Computed values

monoclinic HfGeSi2O8 (space group P2, no. 3) by r2SCAN meta-GGA -> energy per atom referenced to the C222 atomic arrangement -13.44 meV atom⁻¹